We ran r2SCAN meta-GGA on a Ga atom (bonded to 4 O; 2.51 Å from the defect) at interstitial H (charge +1; as a hydroxyl; nearest metals Ga at 2.5 Å, In at 2.6 Å, Zn at 2.7 Å, In at 2.8 Å and Ga at 2.8 Å) in amorphous In-Ga-Zn oxide (In:Ga:Zn = 2:3:1) (remark: not checked against measurements; a learned potential made the glass; without the cell's charged background, about 0.2 eV higher per unit of positive charge; with the core hole its sign may differ) and found that its ΔEB(Ga 1s, initial state) with respect to the pristine-film Ga average is -0.11 eV and its defect-induced initial-state shift in the Ga 1s binding energy of the same atom is 0.33 eV.
When Zr on Al's site next to Zr on Al's site in wurtzite AlN [P63mc] (charge -2, atom: N with 2 Al at 1.78 Å and 2 Zr at 2.10 to 2.26 Å, 2.1 Å from the defect) is calculated with r2SCAN meta-GGA, the QTAIM atomic charge of N in the ground state is -2.16 e and the defect-induced change in the Bader charge on nitrogen is 0.24 e.